Simulation summary

1. surface reaction Ni(tmeda)Cl2(a) + AlH3(a) → Ni(tmeda)Cl(a) + AlH3Cl(a) on a slab of Al-terminated NiAl(100), tmeda: tetramethylethylenediamine: rev-vdW-DF2 r(Ni···Cl) of the scissile bond in the transition structure 3.46 angstrom, d(Cl–Al) at the transition state for the incipient bond 3.53 angstrom, ν_imag of the transition state (magnitude, slab frozen) 67 1/cm, q_Bader(ads) at the TS -3.69 e, ΔZPE‡ (forward) -0.02 eV
2. reaction Ni(tmeda)Cl2* + Al(N(CH3)2)2* → Ni(tmeda)Cl* + Al(N(CH3)2)2Cl* on Al-terminated Ni2Al3(10-11), tmeda: tetramethylethylenediamine: rev-vdW-DF2 r(Ni···Cl) of the scissile bond in the transition structure 3.13 angstrom, d(Cl–Al) at the transition state for the incipient bond 3.88 angstrom, ν_imag of the transition state (magnitude, slab frozen) 40 1/cm, ΔZPE‡ (forward) -0.04 eV